Calculations on H2 adsorbed on a full inhibitor layer of acetylacetone (enol) (bound by Hacac + NH2* → C5H7O2* + NH3; 3.4 per nm²) on amorphous Si3N4 with 4.3 NH2 and 4.3 NH per nm² (1.16 nm² cell) with transition-state theory on ωB97M-V//r2SCAN+rVV10 (remark: r2SCAN+rVV10 missed its lab check on layers' densities and losses; one patch of a glass that a learned potential made; the slab has a lower form) yield a log10 of the first-order rate constant for molecular desorption in s⁻¹ at 150 °C of 12.8, a log10 of the first-order rate constant for molecular desorption in s⁻¹ at 250 °C of 12.8, a log10 of the first-order rate constant for molecular desorption in s⁻¹ at 350 °C of 12.8 and a log10 of the first-order rate constant for molecular desorption in s⁻¹ at 450 °C of 12.8.